## Y<sub>2</sub>Ru<sub>3</sub>Sn<sub>5</sub> in Ibam
DFT (r2SCAN) results
imaginary part of the interband dielectric function at 3 eV: 15
imaginary part of the interband dielectric function at 5 eV: 12

## LaY3Pt2 in Pmc21
DFT (r2SCAN) results
imaginary part of the interband dielectric function at 3 eV: 7.7
imaginary part of the interband dielectric function at 5 eV: 10

## SrAu3Ga5 in Cmcm
DFT (r2SCAN) results
imaginary part of the interband dielectric function at 3 eV: 12
imaginary part of the interband dielectric function at 5 eV: 4.1

## MgPd5Cu4 in P4/mmm
DFT (r2SCAN) results
imaginary part of the interband dielectric function at 3 eV: 9.5
imaginary part of the interband dielectric function at 5 eV: 5.7

## Sc<sub>3</sub>Cu<sub>2</sub>Zn in P-3m1
DFT (r2SCAN) results
imaginary part of the interband dielectric function at 3 eV: 9.2
imaginary part of the interband dielectric function at 5 eV: 9.2

## La4OsRhCl2 in P2/m
r²SCAN+rVV10 results
imaginary part of the interband dielectric function at 0.5 eV: 8.9
imaginary part of the interband dielectric function at 0.75 eV: 18
imaginary part of the interband dielectric function at 1 eV: 12
imaginary part of the interband dielectric function at 1.25 eV: 5.9
imaginary part of the interband dielectric function at 1.5 eV: 5.8
imaginary part of the interband dielectric function at 2 eV: 9.6

## MoNiB2 in P21/m
DFT (r2SCAN) results
imaginary part of the interband dielectric function at 0.5 eV: 31
imaginary part of the interband dielectric function at 0.75 eV: 33
imaginary part of the interband dielectric function at 1 eV: 30
imaginary part of the interband dielectric function at 1.25 eV: 29
imaginary part of the interband dielectric function at 1.5 eV: 29
imaginary part of the interband dielectric function at 2 eV: 24

## Ba<sub>3</sub>Ga<sub>2</sub>Al<sub>3</sub> in P6<sub>3</sub>/mmc
DFT (r2SCAN) results
imaginary part of the interband dielectric function at 0.5 eV: 23
imaginary part of the interband dielectric function at 0.75 eV: 31
imaginary part of the interband dielectric function at 1 eV: 29
imaginary part of the interband dielectric function at 1.25 eV: 20
imaginary part of the interband dielectric function at 1.5 eV: 25
imaginary part of the interband dielectric function at 2 eV: 21